MnCd2O4 (Fmmm) by DFT (PBE) => largest spin moment on one atom 2.608 μB
Eu5B4P6 (P4/mbm) by PBE+U => largest spin moment on one atom 6.740 μB
Ni2MnB2O6 (Pnnm) by r2SCAN meta-GGA => largest spin moment on one atom 4.540 μB
Gd2La5Pt16 (I-42m) by PBE+U => largest spin moment on one atom 6.900 μB
ReMoTe4 (P-6m2), at 1.5 GPa by DFT (PBE) => largest spin moment on one atom 0.542 μB
VTe2, sheet by revPBE => largest spin moment on one atom 1.055 μB
NbFeLiO4 (Imma), +2.4% uniaxial strain along [100], other dimensions held by DFT-LDA => largest spin moment on one atom 3.358 μB, energy relative to the unstrained cell 2.687 meV/atom, uniaxial stress, positive in tension 3.537 GPa
sidorenkite (MnNa3CPO7), +1% uniaxial strain along [001] by PBE+U => largest spin moment on one atom 4.639 μB
IrRuSr4O8 (C2/m), -3% biaxial strain in the (010) plane by r2SCAN meta-GGA (remark: doubtful) => largest spin moment on one atom 1.276 μB
AlFe4Gd (P6/mmm) by PBE+U => largest spin moment on one atom 7.070 μB
Sr2RuNbO6 (I4/m) by DFT (PBE) => largest spin moment on one atom 0.582 μB
Mn2VSr4O10 (I4/mmm) by PBE+U => largest spin moment on one atom 3.450 μB
MgV7O12 (P1) by PBE+U => largest spin moment on one atom 1.910 μB
HfFeF7 (P21/m) by PBE+U => largest spin moment on one atom 4.420 μB
Co2Y (Fd-3m), on the lattice of ZrCo2 by DFT (PBEsol) => largest spin moment on one atom 0.000 μB
Ni21Pb2C6 (Fm-3m) by DFT (PBE) => largest spin moment on one atom 0.000 μB
Sc4MnMgSe8 (F-43m) by PBE+U => largest spin moment on one atom 4.540 μB
NiScCa3O6 (R-3c) by PBE+U => largest spin moment on one atom 1.410 μB
murdochite-type MnNi6O8 by SCAN (remark: not the ground state) => largest spin moment on one atom 2.749 μB
Mo3Zr2NbN6 (P3m1) by DFT (PBE) (remark: doubtful) => largest spin moment on one atom 0.325 μB
Mn5PbSeTe5 (P3m1) by DFT (PBE) => largest spin moment on one atom 4.341 μB
V2LiO2F3 (Cc) by PBE+U => largest spin moment on one atom 1.950 μB
TiBiAl2O6 (R3) by revPBE => largest spin moment on one atom 0.751 μB
manganese monoxide (MnO) (I-4m2), +1.5% biaxial strain in the (001) plane by HSEsol => largest spin moment on one atom 3.801 μB [measured: unstrained MnO (Fm-3m): ordered moment = 5 μB (for Mn, neutron diffraction)]
ordered Ge0.5Si0.5CrTe3 (R3) by rVV10 => largest spin moment on one atom 2.997 μB
Ga2MnSr2O6 (Cmce) by PBE+U => largest spin moment on one atom 4.610 μB
NbVO4 (I41md), spins ferromagnetic by r2SCAN meta-GGA => largest spin moment on one atom 1.739 μB
PbMnCl2I2, sheet, +1.2% biaxial strain in its plane by HSE03 => largest spin moment on one atom 4.554 μB
CrLi2F6 (P42/mnm), -0.5% uniaxial strain along [001] by DFT (PBEsol) => largest spin moment on one atom 1.917 μB, energy relative to the unstrained cell 0.155 meV/atom, uniaxial stress, positive in tension -0.461 GPa
Mn2LiS4 (Fd-3m), -1.5% uniaxial strain along [110] by DFT (PBE) => largest spin moment on one atom 2.456 μB, energy relative to the unstrained cell 0.856 meV/atom, uniaxial stress, positive in tension -1.128 GPa
CrCoCuF6 (P42nm) by PBE+U => largest spin moment on one atom 3.120 μB
LiSbCr4O8 (Imm2) by DFT (PBE) => largest spin moment on one atom 2.693 μB